{"compound": "orthorhombic Hf0.5Zr0.5O2 sandwiched between two TiN(111) electrodes", "system": "Zr atom (bonded to 5 O at 2.17 to 2.34 Å; bonded to the added O; 2.5 Å into the orthorhombic Hf0.5Zr0.5O2 from the electrode's outer plane that the polarization points towards) at interstitial O (1.4 Å outside the electrode's outer plane that the polarization points towards) in a stack", "method": "r2SCAN ΔSCF", "remark": "atoms' shifts narrowly missed their lab check; one small model of the interface; the stack's own moments are left out; a final state screened by an electron from the metal, up to 1 eV under the poorly screened one; the oxide's binding energies are probably too high", "shift in Zr 3d core-electron binding energy (CEBE) on going from ZrF4 gas (vacuum-level zero) to the solid (Fermi-level zero) [eV]": -11.06}